Formula & Symmetry & System & Functional & Remark & Defect formation energy [eV] \\
\hline
Ni6InSb & P-6m2 & neutral Ni vacancy (site 1 of 2), 24-atom cell, from the pure elements & DFT-r2SCAN & - & 0.69 \\
Ti3Ag2 & I4/mmm & neutral v_{Ti} (next to 8 Ti), 25-atom cell, Ag-rich & r2SCAN+D3(BJ) & - & 1.99 \\
Pd5Si & Cmcm & neutral v_{Pd} (next to 11 Pd and 1 Si), 36-atom cell, Si-rich & PET-OMat-S (machine-learned potential) & - & 0.44 \\
AgCu7 & P2/m & neutral v_{Ag}, 32-atom cell, Cu-rich & DFT-PBEsol & - & 1.11 \\
Ba2TiRuO6 & P4/mmm & neutral O_{i}, 30-atom cell, from the pure elements & r2SCAN+D3(BJ)-ATM & - & 2.22 \\
Cr2TiW2N5 & P3m1 & neutral v_{W} (site 1 of 2), 40-atom cell, from the pure elements & vdW-DF2 & doubtful: it includes the strain energy of another functional's geometry & 0.53 \\
Mg5PdZn2 & Fmmm & neutral v_{Pd}, 32-atom cell, from the pure elements & r2SCAN+SOC & doubtful: it includes the strain energy of another functional's geometry & 2.03 \\
CoNiZnGe & F-43m & neutral Ge_{Co}, 32-atom cell, from the pure elements & PET-OMat-S (machine-learned potential) & - & 1.83 \\
Hf2ZrAl & P4/mmm & neutral v_{Zr}, 32-atom cell, from the pure elements & PET-OMAD-S (machine-learned potential) & - & 2.23 \\
Y5SiSe5 & P-1 & neutral v_{Y} (site 2 of 3), 33-atom cell, from the pure elements & DFT-PBEsol & doubtful: it relaxed to a cell whose proportions differ from the given one's by over 8% & 4.09 \\
In5GaAs2Sb4 & Pm & neutral Sb_{i}, 24-atom cell, from the pure elements & DFT (LDA) & doubtful: it includes the strain energy of another functional's geometry & 0.85 \\
gersdorffite (nickel arsenide sulfide) & P213 & neutral Ni_{As}, 24-atom cell, from the pure elements & MACE-MPA-0 (machine-learned potential) & - & 1.65 \\